Computed values

Task: estimate the RPBE result for the (100) surface of MgMn3Au2Te12 [P2/m].
Answer: adsorption energy of H by RPBE 0.26 eV, adsorption energy of CO by RPBE -0.01 eV and adsorption energy of H less that of CO by RPBE 0.27 eV

Q: What does RPBE give for the (100) face of cubic NbBaO₃ (slab: large)?
A: The adsorption energy of H by RPBE is -0.22 eV.

Task: estimate the RPBE result for the (120) surface of Y13HfGe7Se7 [P-1].
Answer: adsorption energy of H by RPBE 0.16 eV